First-principles data

Crystal	Symmetry	Functional	Result
half-Heusler SnAuEr	F-43m	r2SCAN	number of electrons in occupied 5d states per Er atom 2.2; centroid of the occupied Er 5d PDOS (E_VBM = 0) -2.99 eV; number of electrons in occupied 5d states per Au atom 9.5; centroid of the occupied Au 5d PDOS (E_VBM = 0) -5.69 eV; number of electrons in occupied 5s states per Sn atom 1.4; centroid of the occupied Sn 5s PDOS (E_VBM = 0) -7.83 eV
Y5Ni2Pd	I4/mcm	r2SCAN	formation energy -0.40 eV/atom
SnSr3Te4	P4/mmm	HSE06	computed E_g^dir 1.18 eV; computed fundamental gap including spin–orbit effects 1.04 eV; computed minimum vertical band gap in the presence of SOC 1.04 eV
AgPt2Sr2	C2/c	r2SCAN	mean Bader basin volume V_Bader of Sr 19.0 Å³; mean Bader basin volume V_Bader of Pt 28.5 Å³; mean Bader basin volume V_Bader of Ag 25.1 Å³